r²SCAN+U predicts that BiNi2O4 in Fd-3m has a DOS(EF) (with SOC) of 0.22 per eV per atom.

r2SCAN meta-GGA predicts that Pt8Au in Immm has a DOS(EF) (with SOC) of 1.34 per eV per atom.

r²SCAN+rVV10 predicts that Cr2Te2ICl in Pmm2 has a DOS(EF) (with SOC) of 0.19 per eV per atom.

r2SCAN meta-GGA gives La2Cu3SnGe4 in P-4m2 a DOS(EF) (with SOC) of 0.25 per eV per atom.

r2SCAN meta-GGA predicts that La6Pd2Au in Immm has a DOS(EF) (with SOC) of 0.94 per eV per atom.

r2SCAN meta-GGA gives PdAu6Zn5 in Cmmm a DOS(EF) (with SOC) of 0.29 per eV per atom.

r2SCAN meta-GGA gives TiTaCo2Ir2Zn2 in P-4m2 a DOS(EF) (with SOC) of 0.30 per eV per atom and an atomization energy per atom with SOC of 5.15 eV per atom.

r2SCAN meta-GGA predicts that Ta2NbW in P4/mmm has a DOS(EF) (with SOC) of 1.06 per eV per atom and an atomization energy per atom with SOC of 7.28 eV per atom.

r2SCAN meta-GGA gives Y5Ir4Pd in P4/mmm a DOS(EF) (with SOC) of 0.35 per eV per atom.

r2SCAN meta-GGA predicts that Pd8CuSb2 in Immm has a DOS(EF) (with SOC) of 0.32 per eV per atom.

r2SCAN meta-GGA predicts that TaMnCo in Imma has a DOS(EF) (with SOC) of 0.70 per eV per atom and an atomization energy per atom with SOC of 5.27 eV per atom.

r2SCAN meta-GGA predicts that MgRh2Pt8 in C2/m has a DOS(EF) (with SOC) of 1.25 per eV per atom and an atomization energy per atom with SOC of 5.07 eV per atom.